r2SCAN+rVV10 predicts that a 4-atom In cluster on the β-Si3N4(10-10) surface with NH2 and NH groups at 4.5 and 4.5 per nm², respectively (best structure from the search, no reaction with the substrate) (remark: this method missed its lab check) has a cluster binding energy per atom vs. separated adatoms on the surface (positive = bound) of 0.91 eV, a cluster binding energy per atom with respect to atoms in vacuum (> 0 if bound) of 1.79 eV and a dissociation energy into adsorbed 2-atom and 2-atom clusters of 2.01 eV.
PBEsol gives Nb_3 cluster on TiN(111) with F at 100% of the next-layer N sites (minimum-energy geometry found, adsorbate–surface reaction allowed) (remark: the same calculation in r2SCAN+rVV10 missed its lab check; it reacts with the surface, and a lower structure may well be missing; an idealized termination) a cluster binding energy per atom vs. separated adatoms on the surface (positive = bound) of 2.10 eV and an energy per atom relative to the bulk metal of 2.35 eV.